Calculated properties

## CdBe2Se3 (#43), Li_Cd, growth conditions most conducive to defect formation
r2SCAN with HSE06 band edges results
remark: further charges may be stable
formation energy with Fermi level in mid gap: -0.55 eV

## BaCaO2 (Pnma), Ca vacancy, in the growth that favours it most
r2SCAN with HSE06 band edges results
remark: further charges may be stable
formation energy with Fermi level in mid gap: 0.14 eV